Calculated properties

Compound & Space group & System & Functional & Result \\
\hline
SnSb$_{7}$ & R3m & [11$\bar{2}$0] axis strained by +1%, remaining dimensions unchanged & PBE & avg. NN distance r$_{NN}$ 2.939 Å; d$_{min}$(Sb–first shell) 2.924 Å; largest Sb–ligand distance in the first coordination shell 3.476 Å \\
WMo$_{5}$N$_{6}$ & C2/m & shear strain of +3.38% between the [100] and [001] directions & PBE & avg. NN distance r$_{NN}$ 2.149 Å; d$_{min}$(Mo–first shell) 2.138 Å; largest Mo–ligand distance in the first coordination shell 2.225 Å \\
GeBiSbS$_{4}$ & - & ultrathin sheet, uniaxial ΔL/L$_{0}$ = +1% along the in-plane direction orthogonal to a shortest lattice vector & rev-vdW-DF2 & avg. NN distance r$_{NN}$ 2.676 Å; distance between the outermost atomic planes 10.08 Å; d$_{min}$(S–first shell) 2.519 Å; largest S–ligand distance in the first coordination shell 3.148 Å; transverse in-plane strain ε$_{trans}$ -0.285 % \\
Ga$_{2}$PAs & P3m1 & [0001] axis strained by +1.6%, remaining dimensions unchanged & LDA & avg. NN distance r$_{NN}$ 2.386 Å; d$_{min}$(Ga–first shell) 2.368 Å; largest Ga–ligand distance in the first coordination shell 2.463 Å \\
SiGe & P-3m1 & on the lattice of SiSn & PBE & avg. NN distance r$_{NN}$ 2.593 Å; average nearest-neighbor distance at the 4-coordinate Ge site 2.634 Å \\
BaPbTi$_{2}$O$_{6}$ & Pmm2 & in the unit cell of BaPbZr$_{2}$O$_{6}$ & PBEsol & avg. NN distance r$_{NN}$ 2.020 Å; average nearest-neighbor distance at the 6-coordinate Ti site 2.103 Å \\
K$_{2}$CoPdF$_{6}$ & P4/mmm & in the unit cell of K$_{2}$CoNiF$_{6}$ & PBEsol & avg. NN distance r$_{NN}$ 2.096 Å \\
ZrTiH$_{4}$ & C2/m & -3% biaxial strain parallel to (001), zero out-of-plane strain & PBE & avg. NN distance r$_{NN}$ 1.914 Å; d$_{min}$(Zr–first shell) 1.996 Å; largest Zr–ligand distance in the first coordination shell 2.067 Å \\
Ba$_{2}$ScNbO$_{6}$ & Amm2 & in the unit cell of Sr$_{2}$ScNbO$_{6}$ & PBEsol & avg. NN distance r$_{NN}$ 2.115 Å; average nearest-neighbor distance at the 12-coordinate Ba site 2.865 Å \\
Na$_{2}$O & Pn$\bar{3}$m & in the unit cell of Ag$_{2}$O & PBE & avg. NN distance r$_{NN}$ 2.083 Å; average nearest-neighbor distance at the 2-coordinate Na site 2.083 Å \\
PtTe$_{2}$ & P$\bar{3}$m1 & -1.5% biaxial strain parallel to (10$\bar{1}$0), zero out-of-plane strain & PBE & avg. NN distance r$_{NN}$ 2.710 Å; d$_{min}$(Pt–first shell) 2.710 Å; largest Pt–ligand distance in the first coordination shell 2.721 Å \\
CoPtSi$_{2}$ & P2$_{1}$ & in the unit cell of CoNiSi$_{2}$ & PBEsol & avg. NN distance r$_{NN}$ 2.267 Å; average nearest-neighbor distance at the 13-coordinate Pt site 2.552 Å \\